{"compound": "W2TiC2Si", "space_group": "Cm", "method": "DFT (PBEsol)", "atomic volume [Å³/atom]": 12.0}
{"compound": "WPtCd", "space_group": "P4/nmm", "method": "DFT (PBEsol)", "remark": "without LO-TO splitting", "highest optical phonon frequency at Γ [cm⁻¹]": 216}
{"compound": "Ba2Zn2O2SeTe", "space_group": "P3m1", "method": "DFT (PBEsol)", "remark": "doubtful", "relative permittivity εr (electronic contribution, averaged over directions)": 5.974, "direction-averaged n(0)": 2.444}
{"compound": "Co7Au", "space_group": "Fm-3m", "method": "DFT-LDA", "DOS near EF (about ±0.2 eV) [states/eV per atom]": 1.206, "spin polarization around the Fermi energy [%]": -71.11, "largest on-site spin moment [Bohr magnetons]": 1.596}
{"compound": "tetragonal Nb4Co3Ir", "space_group": "I4/mmm", "system": "[110] axis strained uniaxially by -3%", "method": "HSE06 hybrid DFT", "remark": "without LO-TO splitting", "highest optical phonon frequency at Γ [cm⁻¹]": 279}
{"compound": "trigonal Fe5Sn", "space_group": "P-3m1", "method": "MS2", "remark": "doubtful: it includes the strain energy of another functional's geometry", "heat of formation [eV per atom]": -0.01}
{"compound": "monoclinic ordered BaCaSi0.5Ge0.5S4", "space_group": "Pm", "method": "MACE-MPA-0 (machine-learned potential)", "remark": "without LO-TO splitting", "highest optical phonon frequency at Γ [cm⁻¹]": 526}
{"compound": "Ta3NbMo2", "space_group": "P4/mmm", "method": "PET-OMat-S (machine-learned potential)", "bulk elastic modulus [GPa]": 205}